- rutile TiO2 with 1 Ti replaced by Al and 1 interstitial hydrogen in a supercell of 8 formula units, most stable structure found, P1 symmetry, (110) film epitaxially constrained to RuO2, axes referred to ideal rutile with a ≤ b: r²SCAN+rVV10 (remark: not checked against measurements; the cell is polar, so this may be a frozen ferroelectric's response; undoped rutile TiO2 comes out much too soft; includes local shifts around the defects) polarization estimated from nominal ionic charges 23.0 μC cm⁻²
- Ca-substituted perovskite SrTiO3 (4 Ca on Sr sites per 8 formula units), (001)-oriented film, +1% biaxial epitaxial strain, one SQS supercell, Pm symmetry, a_pc ≤ b_pc: r²SCAN+rVV10 (remark: not checked against measurements; the perovskite cell's tilts and polarity may come from its cation order; for one orientation of the dopants; the cell is polar, so this may be a frozen ferroelectric's response; omits the quantum motion that keeps real SrTiO3 non-polar; includes local shifts around the defects) polarization estimated from nominal ionic charges 29.2 μC cm⁻²
- perovskite phase of SrTiO3, (111) film at +3% biaxial strain, space group Cc, pseudocubic axes a ≤ b ≤ c: DFT-PBEsol (remark: not checked against measurements; the cell is polar, so this may be a frozen ferroelectric's response; omits the quantum motion that keeps real SrTiO3 non-polar) polarization estimated from nominal ionic charges 28.2 μC cm⁻²
- (Y, F) co-doped rutile TiO2 with 1 Y replacing Ti and 1 F replacing O in 16 formula units, lowest-energy configuration found, relaxed to zero stress, space group Cm, parent rutile axes with a ≤ b: r²SCAN+rVV10 (remark: not checked against measurements; the rutile cell can't hold a distortion that may lower it; functionals disagree on how polar it is; the cell is polar, so this may be a frozen ferroelectric's response; undoped rutile TiO2 comes out much too soft; includes local shifts around the defects) polarization estimated from nominal ionic charges 3.0 μC cm⁻²
- perovskite phase of SrTiO3, (110) epilayer on SrMoO3 with no strain relaxation, space group P1, pseudocubic axes chosen so that a ≤ b: r²SCAN+rVV10 (remark: not checked against measurements; the cell is polar, so this may be a frozen ferroelectric's response; its symmetry isn't settled; omits the quantum motion that keeps real SrTiO3 non-polar) polarization estimated from nominal ionic charges 18.9 μC cm⁻²
- (Y, Mo) co-doped rutile TiO2 with 2 Y and 1 Mo on Ti sites in 8 formula units, most stable configuration found, fully relaxed cell, orthorhombic Imm2, parent rutile axes with a ≤ b: r²SCAN+rVV10 (remark: not checked against measurements; the cell is polar, so this may be a frozen ferroelectric's response; undoped rutile TiO2 comes out much too soft; includes local shifts around the defects) polarization estimated from nominal ionic charges 16.0 μC cm⁻²
- La-doped rutile TiO2 with 2 La replacing Ti and 1 O vacancy per 8 formula units, most stable ordering in the search, (001) layer under +2% equibiaxial strain, P1 phase, a ≤ b along the ideal rutile axes: DFT-PBEsol (remark: not checked against measurements; the rutile cell is partly reconstructed; the cell is polar, so this may be a frozen ferroelectric's response; undoped rutile TiO2 comes out much too soft; includes local shifts around the defects) polarization estimated from nominal ionic charges 6.5 μC cm⁻²
- rutile TiO2 with 1 Al for Ti and 1 Ta for Ti in 8 formula units, lowest arrangement found, (110) film clamped to the lattice of MoO2, space group Cm, the ideal rutile cell's axes a ≤ b: DFT-PBEsol (remark: not checked against measurements; for one orientation of the dopants; the cell is polar, so this may be a frozen ferroelectric's response; undoped rutile TiO2 comes out much too soft; includes local shifts around the defects) polarization estimated from nominal ionic charges 3.7 μC cm⁻²
- (P, N) co-doped rutile TiO2 with 2 P replacing Ti and 2 N replacing O in 8 formula units, lowest-energy configuration found, relaxed to zero stress, space group C2, parent rutile axes with a ≤ b: DFT (LDA) (remark: not checked against measurements; the rutile cell is partly reconstructed; the cell is polar, so this may be a frozen ferroelectric's response; undoped rutile TiO2 comes out much too soft; includes local shifts around the defects) polarization estimated from nominal ionic charges 56.8 μC cm⁻²
- perovskite SrTiO3/BaTiO3 (001) superlattice, 1 and 3 cation planes in turn, stress-free, space group Cm, pseudocubic axes a ≤ b: r²SCAN+rVV10 (remark: not checked against measurements; the cell is polar, so this may be a frozen ferroelectric's response; omits the quantum motion that keeps real SrTiO3 non-polar) polarization estimated from nominal ionic charges 21.3 μC cm⁻²
- rutile TiO2 with 3 Ce for Ti in 8 formula units, one quasi-random cell, stress-free, space group C2, the ideal rutile cell's axes a ≤ b: DFT-PBEsol (remark: not checked against measurements; the cell is polar, so this may be a frozen ferroelectric's response; undoped rutile TiO2 comes out much too soft; includes local shifts around the defects) polarization estimated from nominal ionic charges 20.9 μC cm⁻²
- Mg-doped rutile TiO2 with 1 Mg replacing Ti and 1 O vacancy per 8 formula units, film orientation: (110), biaxial strain: -2%, space group: Cm, configuration: lowest in energy found, axes: ideal rutile cell with a ≤ b: DFT (LDA) (remark: not checked against measurements; for one orientation of the dopants; the cell is polar, so this may be a frozen ferroelectric's response; undoped rutile TiO2 comes out much too soft; includes local shifts around the defects) polarization estimated from nominal ionic charges 15.8 μC cm⁻²
- Al-doped rutile TiO2 with 2 Al replacing Ti and 1 O vacancy per 16 formula units, lowest-energy arrangement considered, -2% biaxial epitaxial strain, (101) film, SG P1, axes as in ideal rutile: DFT (LDA) (remark: not checked against measurements; the rutile cell can't hold a distortion that may lower it; for one orientation of the dopants; the cell is polar, so this may be a frozen ferroelectric's response; undoped rutile TiO2 comes out much too soft; includes local shifts around the defects) polarization estimated from nominal ionic charges 7.6 μC cm⁻²
- rutile TiO2 with 1 La for Ti and 1 V for Ti in 8 formula units, lowest arrangement found, stress-free, space group P1, the ideal rutile cell's axes a ≤ b: DFT (LDA) (remark: not checked against measurements; the rutile cell is partly reconstructed; the cell is polar, so this may be a frozen ferroelectric's response; undoped rutile TiO2 comes out much too soft; includes local shifts around the defects) polarization estimated from nominal ionic charges 16.2 μC cm⁻²
- rutile TiO2 with 4 Ta for Ti and 1 Ti vacancy in 16 formula units, lowest arrangement found, stress-free, space group F222, the ideal rutile cell's axes a ≤ b: r²SCAN+rVV10 (remark: not checked against measurements; the rutile cell can't hold a distortion that may lower it; functionals disagree on whether it's polar; undoped rutile TiO2 comes out much too soft; includes local shifts around the defects) polarization estimated from nominal ionic charges 0.0 μC cm⁻²
- (In, Sb) co-doped rutile TiO2 with 1 In and 1 Sb on Ti sites in 8 formula units, lowest-energy configuration found, relaxed to zero stress, space group Cm, parent rutile axes with a ≤ b: r²SCAN+rVV10 (remark: not checked against measurements; the cell is polar, so this may be a frozen ferroelectric's response; undoped rutile TiO2 comes out much too soft; includes local shifts around the defects) polarization estimated from nominal ionic charges 12.3 μC cm⁻²
- rutile TiO2 with 2 Sn for Ti in 8 formula units, one quasi-random cell, stress-free, space group P1, the ideal rutile cell's axes a ≤ b: r²SCAN+rVV10 (remark: not checked against measurements; functionals disagree on how polar it is; the cell is polar, so this may be a frozen ferroelectric's response; undoped rutile TiO2 comes out much too soft; includes local shifts around the defects) polarization estimated from nominal ionic charges 6.9 μC cm⁻²
- coherent rutile TiO2/GeO2 multilayer with periodic (110) stacking, 1 and 3 cation planes in turn, stress-free, space group Pmm2, the ideal rutile cell's axes a ≤ b: DFT (LDA) (remark: not checked against measurements; functionals disagree on whether it's polar; the cell is polar, so this may be a frozen ferroelectric's response; undoped rutile TiO2 comes out much too soft) polarization estimated from nominal ionic charges 1.0 μC cm⁻²
- SrTiO3 in the perovskite structure with 1 vacant Ti site and 2 vacant O sites for every 4 formula units, most favorable arrangement found, cell and ions relaxed, space group Cm (No. 8), referred to pseudo-cubic axes a ≤ b ≤ c: DFT (LDA) (remark: not checked against measurements; functionals disagree on whether it's polar; the cell is polar, so this may be a frozen ferroelectric's response; omits the quantum motion that keeps real SrTiO3 non-polar; includes local shifts around the defects) polarization estimated from nominal ionic charges 16.1 μC cm⁻²
- perovskite SrTiO3:Al,F (1 Al_Ti + 1 F_O per 8 f.u.), lowest-energy configuration found, zero stress, space group P1, pseudocubic axes with a ≤ b ≤ c: DFT-PBEsol (remark: not checked against measurements; the cell is polar, so this may be a frozen ferroelectric's response; its symmetry isn't settled; omits the quantum motion that keeps real SrTiO3 non-polar; includes local shifts around the defects) polarization estimated from nominal ionic charges 11.0 μC cm⁻²
- La/Al co-substituted Sr4Ti3O10 (Ruddlesden-Popper phase, 1 La replacing Sr and 1 Al replacing Ti in 2 f.u.), lowest arrangement found, stress-free, space group C2, the ideal Ruddlesden-Popper cell's axes a ≤ b: DFT (LDA) (remark: not checked against measurements; the soft mode is very sensitive to the pseudopotentials; includes local shifts around the defects) polarization estimated from nominal ionic charges 0.8 μC cm⁻²
- rutile TiO2 with 1 Ti replaced by B and 1 interstitial hydrogen in a supercell of 8 formula units, lowest-energy configuration found, relaxed to zero stress, space group P1, parent rutile axes with a ≤ b: DFT (LDA) (remark: not checked against measurements; the cell is polar, so this may be a frozen ferroelectric's response; undoped rutile TiO2 comes out much too soft; includes local shifts around the defects) polarization estimated from nominal ionic charges 33.6 μC cm⁻²
- anatase TiO2 with 1 Hf for Ti in 8 formula units, (101) film at -2% biaxial strain, space group Cm, the ideal anatase cell's axes: DFT-PBEsol (remark: not checked against measurements; the cell is polar, so this may be a frozen ferroelectric's response; includes local shifts around the defects) polarization estimated from nominal ionic charges 1.9 μC cm⁻²
- rutile TiO2 supercell (8 formula units) with 1 Sn substituting for Ti, (001) film, +2% epitaxial strain, P1 phase, parent rutile axes a ≤ b: DFT-PBEsol (remark: not checked against measurements; functionals disagree on whether it's polar; the cell is polar, so this may be a frozen ferroelectric's response; undoped rutile TiO2 comes out much too soft; includes local shifts around the defects) polarization estimated from nominal ionic charges 5.4 μC cm⁻²
- perovskite BaTiO3 with 2 Y for Ba and 1 Ba vacancy in 8 formula units, lowest arrangement found, stress-free, space group P4mm, pseudocubic axes a ≤ b ≤ c: r²SCAN+rVV10 (remark: not checked against measurements; functionals give different forms of the perovskite cell; the cell is polar, so this may be a frozen ferroelectric's response; includes local shifts around the defects) polarization estimated from nominal ionic charges 52.9 μC cm⁻²
- perovskite (SrTiO3)_8 cell with 1 H inserted interstitially and Y occupying 1 of the Ti positions, lowest-energy configuration found, zero stress, space group P1, pseudocubic axes with a ≤ b ≤ c: DFT-PBEsol (remark: not checked against measurements; the cell is polar, so this may be a frozen ferroelectric's response; omits the quantum motion that keeps real SrTiO3 non-polar; includes local shifts around the defects) polarization estimated from nominal ionic charges 23.3 μC cm⁻²
- rutile TiO2 with 2 Al for Ti and 1 O vacancy in 16 formula units, lowest arrangement found, (110) film clamped to the lattice of SnO2, space group P1, the ideal rutile cell's axes a ≤ b: DFT-PBEsol (remark: not checked against measurements; the rutile cell can't hold a distortion that may lower it; for one orientation of the dopants; the cell is polar, so this may be a frozen ferroelectric's response; undoped rutile TiO2 comes out much too soft; includes local shifts around the defects) polarization estimated from nominal ionic charges 8.9 μC cm⁻²
- perovskite SrTiO3 with 1 Y for Ti and 1 F for O in 8 formula units, lowest arrangement found, stress-free, space group P1, pseudocubic axes a ≤ b ≤ c: r²SCAN+rVV10 (remark: not checked against measurements; the cell is polar, so this may be a frozen ferroelectric's response; omits the quantum motion that keeps real SrTiO3 non-polar; includes local shifts around the defects) polarization estimated from nominal ionic charges 19.2 μC cm⁻²
- perovskite CaTiO3 with 1 Mg for Ti and 2 Ta for Ti in 8 formula units, lowest arrangement found, stress-free, space group P1, pseudocubic axes a ≤ b ≤ c: r²SCAN+rVV10 (remark: not checked against measurements; the cell is polar, so this may be a frozen ferroelectric's response; includes local shifts around the defects) polarization estimated from nominal ionic charges 4.6 μC cm⁻²
- Ba-substituted perovskite SrTiO3 (1 Ba on Sr sites per 4 formula units), P4mm film in (001) orientation, strained -1% along both in-plane directions, a ≤ b in the pseudocubic basis: r²SCAN+rVV10 (remark: not checked against measurements; for one orientation of the dopants; the cell is polar, so this may be a frozen ferroelectric's response; omits the quantum motion that keeps real SrTiO3 non-polar; includes local shifts around the defects) polarization estimated from nominal ionic charges 16.4 μC cm⁻²
- anatase polymorph of TiO2 with 1 Al and 1 V incorporated substitutionally at Ti sites for every 8 formula units, lowest-energy configuration found, relaxed to zero stress, space group P-42m, parent anatase axes with a ≤ b: DFT (LDA) (remark: not checked against measurements; functionals disagree on whether it's polar; includes local shifts around the defects) polarization estimated from nominal ionic charges 0.0 μC cm⁻²
- perovskite CaTiO3 with 4 Zr for Ti in 8 formula units, one quasi-random cell, stress-free, space group P1, pseudocubic axes a ≤ b ≤ c: DFT (LDA) (remark: not checked against measurements; the cell is polar, so this may be a frozen ferroelectric's response; includes local shifts around the defects) polarization estimated from nominal ionic charges 7.5 μC cm⁻²